r2SCAN gives InP (No. 216) (sheared along [11-2] on the (111) plane with hydrostatic pressure held at 4 GPa, remaining stresses relaxed, stress and strain referenced to the hydrostatically compressed crystal) a relative volume change at 1.4% shear strain of 0.0 %, a relative volume change at 3.5% shear strain of 0.0 %, a relative volume change at 7% shear strain of -0.1 %, a relative volume change at 10.5% shear strain of -0.4 %, a relative volume change at 14% shear strain of -0.7 % and a relative volume change at 17.5% shear strain of -1.0 %.
r2SCAN predicts that IrO2 (P42/mnm) (rutile-type structure, in tension along [100], other stresses relaxed) (remark: run without spin, though a magnetic state lies lower at the highest stress) has a volume strain εV in tension at ε = 15% of 0.7 %, a volume strain εV in tension at ε = 17.5% of 0.8 %, a volume strain εV in tension at ε = 20% of 1.2 %, a volume strain εV in tension at ε = 22.5% of 1.5 %, a volume strain εV in tension at ε = 25% of 2.0 % and a volume strain εV in tension at ε = 27.5% of 2.4 %.